DFT results

Within PBEsol+D3, K4ZnCdPbSn (space group Cm, No. 8) (remark: doubtful: it includes the strain energy of another functional's geometry) is found to have an energy of mixing from K4Zn2PbSn and K4Cd2PbSn in the Amm2 structure of 1.293 meV/atom.